Within PBEsol + Landauer transport, the [1-10]-axis Σ11 (332) symmetric tilt CSL boundary with carbon solute atoms in body-centred cubic molybdenum (interstitial, 4.3 solute atoms per nm²) (remark: the same calculation in r2SCAN missed its lab check on pure metals' clean boundaries; may not be converged) is found to have a change in specific resistance relative to the clean grain boundary of 0.11 fΩ m², an area-normalized resistance of 0.996 fΩ m², a 1 − T̄ (T̄ = mean electron transmission probability) of 55.4 % and a Landauer–Büttiker conductance per unit area of 0.5561 ×10¹⁵ S/m².

An O atom (neighbours Ga at 1.81 Å (which has 4 O), Ga at 1.88 Å (4 O), In at 2.18 Å (4 O); 3.3 Å from the defect) at an O vacancy holding one H (charge 0; as H on metal; the missing O was bonded to 2 In and 1 Zn; nearest metals In at 1.9 Å, In at 2.3 Å, Zn at 2.4 Å, In at 3.2 Å and Zn at 3.3 Å) in a-InGaZnO₄ at a low density of 5.53 g/cm³ was studied in r²SCAN (remark: a learned potential made the glass; this form is never the stable one in HSE06), where its s-orbital spin population in the atom's PAW sphere equals 0.006 electrons and its atomic p spin population (PAW sphere) equals 0.033 electrons.

a regular Si-O bond near the interface of HfO2/SiO2 on Si0.75Ge0.25(001) strained to Si (0.5 Å into the amorphous SiO2 from interface 1, the upper (001) face of Si0.75Ge0.25 against SiO2, total charge 0, reaction: Si-O + H2 → Si-H + H-O) was studied in HISS (remark: one path at one site in one model; may include a change elsewhere in the stack; the reactants have a lower arrangement; not checked against measurements), where its IS energy referenced to the separated reactants, neutral site and gas-phase H₂ equals 0.12 eV.

A Sb atom occupying an As lattice site in α-As₂Te₃ (on the 4i site with 3 Te neighbours at a mean 2.67 Å) was studied in HSE (remark: this method missed its lab check), where its only stable charge state q equals 0.00 e.

Within r²SCAN+rVV10, a freestanding (001)-oriented tetragonal ZrO₂ (P42/nmc) thin film with a thickness of 6 cation layers (indexed on a 3.6 × 3.6 × 5.2 Å cell, with 4 H2O taken up on each face per 26 Å² cell) (remark: not checked against measurements; it may have no barrier to the lower form; only metastable) is found to have an average charge from Bader analysis for surface H₂O not attached to any cation of 0.00 e, a ⟨M–H₂O⟩ bond length for surface H₂O shared by 2 metal centers of 2.46 Å and an average q_Bader of surface H₂O bound to 2 cations of -0.02 e.

wurtzite GaN with 8.33% Sc on the cation sublattice ((0001) film at -2% biaxial strain, one quasi-random Ga44Sc4N48 cell, lowest unconstrained path found for polarization reversal in 48 formula units) was studied in r²SCAN+rVV10, where its saddle-point volume per cation site equals 22.92 Å3, its transition-state c/a ratio equals 1.708 and its calculated band gap (at the transition state) equals 2.61 eV.

Within r²SCAN+rVV10, ClF3 adsorbed on fluorinated rutile TiO2(110), with 5.2 terminal F and 5.2 bridging F per nm² (coverage 0.87 per nm², intact) (remark: the surface is metastable, as it has a lower form) is found to have a Q_Bader(adsorbate), net of -0.01 e and a vacuum level shift upon adsorption of 0.19 eV.

The reaction Co(TMEDA)* + 2 Cl* → CoCl2(TMEDA)(g) (TMEDA = tetramethylethylenediamine) at the added Co atom (originally bonded to 4 Cl) on (10-14) CoCl₂ with one additional CoCl₂ unit (1.49 nm² cell) was studied in r²SCAN+rVV10 (remark: not checked against measurements), where its E_des of the etch product equals 1.77 eV.